Simulation summary

According to r2SCAN meta-GGA, RuRh6Ga (P4/mmm, no. 123) has a Ru 4d contribution to N(E_F) in states per eV per Ru atom of 1.13, a Rh 4d contribution to N(E_F) in states per eV per Rh atom of 0.70, a Ga 4s contribution to N(E_F) in states per eV per Ga atom of 0.026 and a Ga 4p contribution to N(E_F) in states per eV per Ga atom of 0.12.